According to DFT-PBE, GaAl<sub>2</sub>N<sub>3</sub> in No. 36 (lattice parameters set to InAl<sub>2</sub>N<sub>3</sub> values) has a low-frequency dielectric constant of 11.
At the DFT-PBEsol level, Al<sub>5</sub>P<sub>3</sub>As<sub>2</sub> in No. 44 (remark: doubtful) shows a low-frequency dielectric constant of 11.
According to DFT-PBEsol, YGaN<sub>2</sub> in No. 166 has a low-frequency dielectric constant of 51.
At the DFT (LDA) level, ScGaN<sub>2</sub> in No. 166 shows a low-frequency dielectric constant of 43.
At the DFT-PBEsol level, BeZnTe2 in P3m1 shows a low-frequency dielectric constant of 10.
According to DFT (LDA), rocksalt silver chloride has a low-frequency dielectric constant of 11. Measurements on AgCl (Fm-3m) find a static permittivity of 11.2 (298 K, at 1 MHz).
At the DFT-PBEsol level, Al4P3As in Cm shows a low-frequency dielectric constant of 11.
At the DFT-PBEsol level, In<sub>5</sub>AlP<sub>4</sub>As<sub>2</sub> in No. 8 (remark: doubtful) shows a low-frequency dielectric constant of 15.